Simulation summary

Crystal  Space group  Theory  Result  expt.
CaPt2In3  C2/m  r2SCAN  density 9.57 g/cm³; energy above competing phases 92 meV/atom; cohesive energy 4.12 eV/atom; states at Fermi level 0.40 per eV per atom  -
Ag12Zn12In11IrSe36  P1  r2SCAN+rVV10  density 5.76 g/cm³; energy above competing phases 55 meV/atom; cohesive energy 3.21 eV/atom; states at Fermi level 0.00 per eV per atom  -
EuOs$_{2}$P$_{2}$  I4/mmm  r2SCAN  density 11.18 g/cm³; energy above competing phases 8 meV/atom; cohesive energy 5.83 eV/atom; states at Fermi level 0.47 per eV per atom  -
Zr2CuGe4  Cmcm  r2SCAN  density 7.39 g/cm³; energy above competing phases -5 meV/atom; cohesive energy 4.96 eV/atom; states at Fermi level 0.27 per eV per atom  -
BePbP$_{2}$  I$\bar{4}$2d  r2SCAN+rVV10  density 5.58 g/cm³; energy above competing phases 210 meV/atom; cohesive energy 3.61 eV/atom  -
Ca$_{3}$Ga$_{2}$P$_{4}$  C2/c  r2SCAN  density 3.18 g/cm³; energy above competing phases -3 meV/atom; cohesive energy 3.88 eV/atom  density = 3.174 g/cm³ (monoclinic, single crystal, 200 K, X-ray density)
Sc6Mg5Hg  Cmmm  r2SCAN+rVV10  density 3.63 g/cm³; energy above competing phases 16 meV/atom; cohesive energy 3.05 eV/atom; states at Fermi level 0.91 per eV per atom  -
YRu$_{2}$CP  Cmcm  r2SCAN+rVV10  density 7.68 g/cm³; energy above competing phases -35 meV/atom; cohesive energy 6.59 eV/atom; states at Fermi level 0.30 per eV per atom  -
Zr$_{5}$Sn$_{3}$Si  P6$_{3}$/mcm  r2SCAN  density 7.28 g/cm³; energy above competing phases -49 meV/atom; cohesive energy 5.52 eV/atom; states at Fermi level 0.52 per eV per atom  -
Au$_{5}$Sn  R32  r2SCAN+rVV10  density 16.91 g/cm³; energy above competing phases 27 meV/atom; cohesive energy 3.77 eV/atom; states at Fermi level 0.28 per eV per atom  density = 17.08 g/cm³ (ζ', hcp)
MgZn$_{2}$Te$_{3}$  Cc  r2SCAN+rVV10  density 4.99 g/cm³; energy above competing phases 14 meV/atom; cohesive energy 2.78 eV/atom  -
Zr$_{7}$Nb(P$_{2}$O$_{7}$)$_{8}$  P$\bar{1}$  PBE0  density 2.93 g/cm³; energy above competing phases 9 meV/atom  -
YBiRu$_{2}$O$_{7}$  Imma  r2SCAN  density 7.56 g/cm³; energy above competing phases 7 meV/atom; cohesive energy 5.37 eV/atom  -
BaBS3  P21/c  r2SCAN+rVV10  density 2.95 g/cm³; energy above competing phases 94 meV/atom; cohesive energy 4.78 eV/atom  -
Ba$_{3}$O  Cmme  LDA  density 3.74 g/cm³; energy above competing phases 80 meV/atom; states at Fermi level 1.26 per eV per atom  -
GaSb2Te2Cl4  P-1  r2SCAN+rVV10  density 4.28 g/cm³; energy above competing phases -22 meV/atom; cohesive energy 2.94 eV/atom  -
GaSi  F$\bar{4}$3m  r2SCAN  density 3.70 g/cm³; cohesive energy 3.43 eV/atom; states at Fermi level 0.556 per eV per atom  -
CuSbSe  Pnma  r2SCAN+rVV10  density 6.00 g/cm³; energy above competing phases 19 meV/atom; cohesive energy 3.36 eV/atom; states at Fermi level 0.03 per eV per atom  -
dolomite-type SrSn(BO$_{3}$)$_{2}$  -  r2SCAN  density 4.51 g/cm³; energy above competing phases -17 meV/atom; cohesive energy 6.07 eV/atom  -
Y$_{7}$AlNb$_{8}$O$_{32}$  P1  r2SCANh  density 5.46 g/cm³; energy above competing phases 41 meV/atom  -
orthorhombic copper zinc silicon selenide  -  r2SCAN+rVV10  density 5.34 g/cm³; energy above competing phases 2 meV/atom; cohesive energy 3.67 eV/atom  density = 5.242 g/cm³ (wurtz-stannite, 300 K, X-ray)
PbTe$_{2}$  I4/mcm  r2SCAN  density 7.57 g/cm³; energy above competing phases 60 meV/atom; cohesive energy 2.73 eV/atom; states at Fermi level 0.05 per eV per atom  -
Ti$_{3}$Tc$_{2}$Al  P4/mmm  r2SCAN  density 6.64 g/cm³; energy above competing phases -8 meV/atom; cohesive energy 5.61 eV/atom; states at Fermi level 0.61 per eV per atom  -
Pd$_{2}$Au  I4/mmm  r2SCAN  density 14.39 g/cm³; energy above competing phases 23 meV/atom; cohesive energy 3.93 eV/atom; states at Fermi level 1.20 per eV per atom  -
Sr$_{3}$W$_{2}$O$_{9}$  C2/c  r2SCAN  density 7.10 g/cm³; energy above competing phases 20 meV/atom; cohesive energy 6.27 eV/atom  -
Mn7ZnN2  P4/mmm  r2SCAN  density 6.52 g/cm³; energy above competing phases -17 meV/atom; cohesive energy 3.72 eV/atom; states at Fermi level 0.24 per eV per atom  -
brownmillerite-type Sr$_{2}$In$_{2}$O$_{5}$  -  r2SCAN+rVV10  density 5.80 g/cm³; energy above competing phases 61 meV/atom; cohesive energy 5.02 eV/atom  -
Sc$_{3}$TeSe  P2$_{1}$/m  r2SCAN  density 5.02 g/cm³; energy above competing phases 90 meV/atom; cohesive energy 4.58 eV/atom; states at Fermi level 0.60 per eV per atom  -
TiTaRu$_{2}$  Fm$\bar{3}$m  r2SCAN  density 11.87 g/cm³; energy above competing phases 29 meV/atom; cohesive energy 6.92 eV/atom; states at Fermi level 0.78 per eV per atom  -
titanium(IV) carbonate  Pa$\bar{3}$  r2SCAN+rVV10  density 2.66 g/cm³; energy above competing phases 38 meV/atom; cohesive energy 6.17 eV/atom  -
PrIrCl  P$\bar{3}$m1  r2SCAN+rVV10  density 7.76 g/cm³; energy above competing phases 55 meV/atom; states at Fermi level 0.36 per eV per atom  -
YScAl  Cmcm  r2SCAN+rVV10  density 3.73 g/cm³; energy above competing phases 37 meV/atom; cohesive energy 4.42 eV/atom; states at Fermi level 0.81 per eV per atom  -